compound  case  functional  remark  result
elementary step CF3CHO* → CF3CO* + H* on I-covered Ir(111) with 2.9 preadsorbed I atoms per nm²  slab area 1.03 × 10⁻¹⁴ cm² per cell  harmonic transition-state theory on RPBE//rev-vdW-DF2  only an estimate, as no saddle converged  lg(k_fwd/s⁻¹) at 200 °C 12.3; lg(k_fwd/s⁻¹) at 300 °C 12.4; lg(k_fwd/s⁻¹) at 400 °C 12.5; log10 of the reverse rate coefficient in s⁻¹ per surface site at 300 °C, for unit coverages of the reacting species 7.7
the reaction MoOCl3* + H* → MoOCl2* + HCl* on Mo(110) precovered with 10.7 H per nm²  1.12 nm² cell  harmonic transition-state theory on rev-vdW-DF2  this method missed its lab check on clean surfaces' barriers; it may split as it lands; the barrier may be too high, as the path starts above the reactants' lowest state; the path's real top is probably higher; only an estimate, as no saddle converged; may be too fast, as any rise to the separated fragments isn't counted  base-10 logarithm of the per-site forward rate constant in s⁻¹ at 200 °C and unit coverages -9.5; base-10 logarithm of the per-site forward rate constant in s⁻¹ at 300 °C and unit coverages -5.0; base-10 logarithm of the per-site forward rate constant in s⁻¹ at 400 °C and unit coverages -1.9
dissociation of adsorbed CH3C(O)2CHC(O)O into adsorbed CH3C(O)2CC(O)O and H on Rh(100)  -  harmonic transition-state theory on r²SCAN+rVV10//rev-vdW-DF2  the same calculation in rev-vdW-DF2 missed its lab check on barriers  lg(k_fwd/s⁻¹) at 200 °C 5.0; lg(k_fwd/s⁻¹) at 300 °C 6.6; lg(k_fwd/s⁻¹) at 400 °C 7.7; log10 of the reverse rate coefficient in s⁻¹ per surface site at 300 °C, for unit coverages of the reacting species 5.6
reaction Ru(acac)2(CO)2* → Ru(acac)2(CO)* + CO* on Ru(0001) predosed with 12.6 Si per nm²  1.59 nm² cell, acac: acetylacetonate  harmonic transition-state theory on RPBE//rev-vdW-DF2  the surface itself rearranges; an adsorbed state may be short-lived; the layer has a lower arrangement that the search missed; the search may have missed a lower arrangement of the layer; DFT didn't follow the whole path; may be too fast, as any rise to the separated fragments isn't counted; the reactant is unbound in this method, so this means little  lg(k_fwd/s⁻¹) at 200 °C -4.3; lg(k_fwd/s⁻¹) at 300 °C -1.4; lg(k_fwd/s⁻¹) at 400 °C 0.5